Computed values

Crystal & Space group & System & Method & Remark & Result \\
\hline
monoclinic hafnium oxide & - & V(O)-W(Hf) associate, charge -2, spin 1, on the O site with 3 Hf at a mean 2.08 Å, about C1 symmetry, nucleus: Hf with 7 O at 2.04 to 2.25 Å, 3.83 Å from the atom with the most spin & HSE & the ground state is unsure & integrated spin magnetization in the atom's Voronoi volume 0.005 electrons; Nd↑ − Nd↓ in the atom's PAW sphere 0.004 electrons \\
rutile SnO2 & P42/mnm & Ag on Sn's site, charge 0, spin 1/2, about C2h symmetry, nucleus: Sn with 6 O at 2.02 to 2.07 Å, 3.21 Å from the atom with the most spin, mean of 2 alike & DD-PBE0 on HSE06 geometries & - & integrated spin magnetization in the atom's Voronoi volume -0.001 electrons \\
β-silicon nitride & - & Ge(Si)-B(Si) associate, charge 0, spin 1/2, about Cs symmetry, nucleus: Si with 4 N at 1.72 to 1.74 Å, 3.5 Å from the atom with the most spin, mean of 2 alike & HSE & - & integrated spin magnetization in the atom's Voronoi volume 0.000 electrons; atomic p spin population ρp (PAW sphere) -0.001 electrons; Nd↑ − Nd↓ in the atom's PAW sphere 0.001 electrons \\
diamond cubic Si & Fd-3m & Au on Si's site next to In on Si's site, charge +1, spin 1/2, about Cs symmetry, nucleus: Si with 3 Si at 2.33 to 2.35 Å and 1 In at 2.54 Å, 6.27 Å from the atom with the most spin & DD-PBE0 on HSE06 geometries & - & integrated spin magnetization in the atom's Voronoi volume 0.049 electrons \\
zinc-blende InP & F-43m & Fe on In's site, charge -1, spin 2, about D2d symmetry, nucleus: P with 4 In at 2.56 to 2.57 Å, 6.42 Å from the atom with the most spin, mean of 8 alike & HSE & - & integrated spin magnetization in the atom's Voronoi volume 0.005 electrons; s-projected spin magnetization within the atom's PAW sphere 0.001 electrons; atomic p spin population ρp (PAW sphere) 0.003 electrons \\
germanium-I & - & Ti(i), at the measured lattice, charge +1, spin 3/2, about Td symmetry, nucleus: Ti with 10 Ge at 2.57 to 2.88 Å, part of the defect and with the most spin & PBEsol on HSE06 geometries & - & integrated spin magnetization in the atom's Voronoi volume 1.480 electrons \\
4H-SiC & P63mc & Ag on Si's site, 4H polytype, charge -1, spin 1, on the hexagonal site of Si, about C3v symmetry, nucleus: Si with 4 C at 1.84 to 1.90 Å, 1.84 Å from the atom with the most spin, mean of 6 alike & r2SCAN on HSE06 geometries & - & integrated spin magnetization in the atom's Voronoi volume 0.013 electrons \\
α-gallium nitride & - & Ca(Ga)-Be(Ga) associate, charge -1, spin 1/2, about C1 symmetry, nucleus: Ga with 4 N at 1.92 to 1.96 Å, 1.96 Å from the atom with the most spin & DD-PBE0 on HSE06 geometries & - & integrated spin magnetization in the atom's Voronoi volume -0.006 electrons \\
HZO & Pc & V(O)-Ga(Hf) associate, polar orthorhombic phase, Hf and Zr in alternate (001) planes, charge 0, spin 1/2, on the O site with 2 Hf and 1 Zr at a mean 2.11 Å, about C1 symmetry, nucleus: Hf with 6 O at 2.00 to 2.23 Å, 3.97 Å from the atom with the most spin & DD-PBE0 on HSE06 geometries & this charge is never the stable one & integrated spin magnetization in the atom's Voronoi volume 0.052 electrons \\
hexagonal lanthanum oxide & P-3m1 & O(i)-Hf(La) associate, charge 0, spin 1/2, about Cs symmetry, nucleus: La with 8 O at 2.38 to 2.97 Å, 2.97 Å from the atom with the most spin, mean of 2 alike & PBEsol on HSE06 geometries & this charge is never the stable one & integrated spin magnetization in the atom's Voronoi volume -0.007 electrons \\
monoclinic IGZO & P2/m & vanadium replacing gallium, Ga and Zn ordered in rows, charge 0, spin 1, about Cs symmetry, nucleus: V with 5 O at 1.89 to 2.14 Å, part of the defect and with the most spin & DD-PBE0 on HSE06 geometries & - & integrated spin magnetization in the atom's Voronoi volume 1.853 electrons \\
w-aluminum nitride & - & H(i)-Hf(Al) associate, charge +1, spin 1/2, about Cs symmetry, nucleus: Hf with 5 N at 2.03 to 2.92 Å and 1 H at 2.08 Å, part of the defect, 2.08 Å from the atom with the most spin & r2SCAN on HSE06 geometries & this charge is never the stable one & integrated spin magnetization in the atom's Voronoi volume 0.016 electrons \\
zinc-blende SiGe & F-43m & Cr on Si's site, an ordered alloy, charge 0, spin 1, about Td symmetry, nucleus: Ge with 3 Si at 2.39 Å and 1 Cr at 2.48 Å, 2.48 Å from the atom with the most spin, mean of 4 alike & PBEsol on HSE06 geometries & may be spin-contaminated & integrated spin magnetization in the atom's Voronoi volume -0.091 electrons \\
diamond (carbon) & - & Ti(C), charge +1, spin 1/2, about C1 symmetry, nucleus: C with 3 C at 1.46 to 1.53 Å and 1 Ti at 1.81 Å, 1.81 Å from the atom with the most spin, the lower in isotropic coupling's size of 2 such & r2SCAN on HSE06 geometries & - & integrated spin magnetization in the atom's Voronoi volume 0.104 electrons \\
beta-gallium oxide & - & V(Ga)-Hf(Ga) associate, charge -1, spin 1/2, on the Ga site with 4 O at a mean 1.84 Å and the Ga site with 4 O at a mean 1.84 Å, about Cs symmetry, nucleus: Hf with 6 O at 2.04 to 2.08 Å, part of the defect, 3.74 Å from the atom with the most spin & HSE & this charge is never the stable one & integrated spin magnetization in the atom's Voronoi volume 0.000 electrons \\
tetragonal hafnium silicate & I41/amd & Y(Hf)-Si(Hf) associate, charge 0, spin 1/2, about Cs symmetry, nucleus: Hf with 8 O at 2.11 to 2.29 Å, 4.64 Å from the atom with the most spin & r2SCAN on HSE06 geometries & a lower, rearranged state exists & integrated spin magnetization in the atom's Voronoi volume -0.001 electrons \\
orthorhombic disilicon dinitride oxide & Cmc21 & N(O)-B(Si) associate, charge +1, spin 1/2, about C1 symmetry, nucleus: Si with 1 O at 1.60 Å and 3 N at 1.69 to 1.83 Å, 2.74 Å from the atom with the most spin & DD-PBE0 on HSE06 geometries & - & integrated spin magnetization in the atom's Voronoi volume 0.014 electrons \\
monoclinic ZrO2 & P21/c & Mg on Zr's site next to Ta on Zr's site, charge -2, spin 1/2, about C1 symmetry, nucleus: Zr with 7 O at 2.06 to 2.28 Å, 3.45 Å from the atom with the most spin & r2SCAN on HSE06 geometries & - & integrated spin magnetization in the atom's Voronoi volume 0.017 electrons \\
cubic gallium phosphide & - & O(P)-N(P) associate, charge 0, spin 1/2, about Cs symmetry, nucleus: Ga with 1 N at 2.05 Å and 2 P at 2.43 Å, with the most spin & DD-PBE0 on HSE06 geometries & - & integrated spin magnetization in the atom's Voronoi volume 0.389 electrons \\
sapphire (alumina) & - & Si(Al)-Hf(Al) associate, charge +1, spin 1/2, about C3 symmetry, nucleus: Al with 6 O at 1.81 to 2.01 Å, 3.8 Å from the atom with the most spin, mean of 3 alike & DD-PBE0 on HSE06 geometries & this charge is never the stable one & integrated spin magnetization in the atom's Voronoi volume 0.003 electrons \\
zinc-blende gallium arsenide & - & V(As)-Zn(Ga) associate, charge +1, spin 1/2, about Cs symmetry, nucleus: Ga with 3 As at 2.45 to 2.46 Å, with the most spin & r2SCAN on HSE06 geometries & this charge is never the stable one & integrated spin magnetization in the atom's Voronoi volume 0.388 electrons \\